Computed values

| formula | space group | theory | result |
|---|---|---|---|
| hexagonal NbRuIr | P63/mmc | WC | density of states within about 0.2 eV of the Fermi level 0.612 states/eV per atom |
| tetragonal Pt4Si | I4/m | HSE06 | lowest optical phonon at the zone centre (negative if imaginary) -141.5 cm⁻¹ |